Simulation summary

Sn<sub>7</sub>GeSi<sub>4</sub>C<sub>4</sub> [Cm, #8] by r2SCAN -> average distance from Ge to the nearest atom 2.506 Å, average distance from Sn to the nearest atom 2.560 Å
Ge<sub>5</sub>Si<sub>4</sub>C<sub>3</sub> [Cm, #8] by PBE -> average distance from Ge to the nearest atom 2.094 Å